Simulation summary

Calculations on TiO2 in the rutile structure with Al on 2 of the Ti sites and 1 O site left vacant in 8 formula units (lowest-energy configuration found, (110) film epitaxially strained to RuO2, space group Cm) with GGA-PBEsol (remark: not checked against measurements; the film keeps a shear from its dopants' order) yield an in-plane film strain due to the basal lattice mismatch (positive if tensile) of -1.80 % and an in-plane strain ε_c imposed through lattice constant c (tensile > 0) of 4.96 %. Calculations on the band of the O-H stretch of hydrogen-bonded OH bonded to two Hf (one mode per cell) at the reacting site before the step O-H* + O-Hf(OH)3* → (O)2Hf(OH)2* + H2O (earlier: HfCl4 binds at O-H and loses Cl as HCl, then H2O replaces the grafted group's Cl with OH, releasing HCl (three times)) on hydroxylated monoclinic HfO2(-111), with 2.3 terminal OH and 2.3 bridging OH per nm² (1.3 nm² cell) with rev-vdW-DF2 (remark: such values missed their lab check in r2SCAN+rVV10) yield a vibrational frequency in the harmonic approximation of 2882 1/cm. Calculations on the elementary step HCOOH* → COOH* + H* on I-covered Mo(321) with 5.4 preadsorbed I atoms per nm² (periodic surface cell of 1.11 square nanometres) with RPBE//rev-vdW-DF2 (remark: the layer rearranges into a higher form than its reference, and a lower one may exist; no saddle, as the path falls straight to the products) yield a ΔE from the separately adsorbed products to the top of the proposed path of 0.74 eV. Calculations on Ca on In's site in bixbyite In2O3 (Ia-3) (C2-symmetric In site, charge +1, no free-carrier scattering, 1e20 defects/cm³) with r2SCAN + T-matrix and Boltzmann transport (remark: this method missed its lab check on dopants that give free carriers; the defect's scattering is probably a little low) yield a lattice thermal conductivity (LTC) at T = 200 K of 16.9 W/m·K, a lattice thermal conductivity (LTC) at T = 400 K of 8.37 W/m·K and a lattice thermal conductivity (LTC) at T = 600 K of 5.80 W/m·K.